Calculated properties

crystal; symmetry; case; functional; remark; result
MnPt4Ni4; I4/mmm; -; SevenNet-0 (machine-learned potential); -; formation enthalpy -0.10 eV/atom
SrCuGa2Al; I-4m2; -; MACE-MPA-0 (machine-learned potential); -; lowest Γ-point phonon frequency excluding acoustic modes (imaginary reported as negative) 54.13 cm⁻¹
CsYSnCl6; P312; -; DFT (LDA); doubtful: it includes the strain energy of another functional's geometry; formation enthalpy -1.98 eV/atom
SrPtPdO6; P312; (11-20) surface, film 10.4 angstroms in thickness; DFT (r2SCAN); -; "⟨dNN⟩ 1.974 Å; film thickness t from the outermost nuclear positions 9.931 Å; shortest interatomic contact 1.816 Å"